DD-r²SCAN run on baddeleyite-type hafnium oxide, carbon-vacancy pair (C_O–Va_O), first O site 4-coordinate by Hf, mean 2.20 Å, second O site 3-coordinate by Hf, mean 2.08 Å, spin-only moments 1 μB (charge +3) and 0 μB (charge +2), charge +3 in a higher-lying local minimum (remark: it has rearranged away from the named sites; one charge is never the lowest (negative U)) finished: generalised configuration coordinate offset ΔQ between the +3 and +2 charge states = 3.33 amu^½ Å, largest atomic displacement between the +3 and +2 charge states = 0.16 Å